Simulation summary

DD-PBE0 on HSE06 geometries gives the complex formed by a Ti-for-Zr substitution and a Ga-for-Zr substitution (TiZr–GaZr) in m-ZrO2 (charge 0, spin 1/2, about C1 symmetry, nucleus: O with 1 Ti at 1.96 Å and 1 Zr at 2.15 Å, with the most spin) (remark: a lower, rearranged state exists) an a_iso(¹⁷O) of -45.0 MHz, an electron–nuclear dipolar coupling constant T for ¹⁷O (A∥ = A_iso + 2T) of -121 MHz, an electric quadrupole interaction constant eQV_zz/h of O-17 of -13.3 MHz and a net spin within the atom's Voronoi cell of 0.800 electrons.